{"formula": "MoAl2O5", "sg": "P21/c", "xc": "r2SCAN", "atomic volume [Å^3/atom]": 9.4}
{"formula": "Ti4CO2", "sg": "R3m", "xc": "r²SCAN+rVV10", "atomic volume [Å^3/atom]": 11.0}
{"formula": "BaVC", "sg": "P4/nmm", "xc": "r2SCAN", "atomic volume [Å^3/atom]": 22.7}
{"formula": "MnSrO2", "sg": "P3m1", "xc": "r²SCAN+U", "atomic volume [Å^3/atom]": 15.6}
{"formula": "Ba4CuN3", "sg": "C2/m", "xc": "r2SCAN", "atomic volume [Å^3/atom]": 24.1}
{"formula": "ZrNi2ZnO5", "sg": "P3", "xc": "r²SCAN+U", "atomic volume [Å^3/atom]": 10.7}
{"formula": "Au3IrOF4", "sg": "P1", "xc": "r2SCAN", "atomic volume [Å^3/atom]": 14.8}
{"formula": "Mo2ThBaRa4O12", "sg": "P-1", "xc": "HSE06", "atomic volume [Å^3/atom]": 16.8}
{"formula": "Zn2OS", "sg": "P3", "xc": "r²SCAN+rVV10", "atomic volume [Å^3/atom]": 15.3}
{"formula": "CoY", "sg": "I41/amd", "xc": "r2SCAN", "atomic volume [Å^3/atom]": 20.9}
{"formula": "AgSiTe2", "sg": "P-1", "xc": "r²SCAN+rVV10", "atomic volume [Å^3/atom]": 29.6}
{"formula": "Al2CuSbO6", "sg": "P-1", "xc": "r²SCAN+rVV10", "atomic volume [Å^3/atom]": 10.1}
{"formula": "Sn2SbO6", "sg": "P21", "xc": "r²SCAN+rVV10", "atomic volume [Å^3/atom]": 12.3}
{"formula": "CrSi2O5", "sg": "C2/m", "xc": "r²SCAN+U+rVV10", "atomic volume [Å^3/atom]": 14.7}
{"formula": "La4O5", "sg": "P-3m1", "xc": "r2SCAN", "atomic volume [Å^3/atom]": 18.2}
{"formula": "HfY2Si", "sg": "P42/n", "xc": "r2SCAN", "atomic volume [Å^3/atom]": 24.3}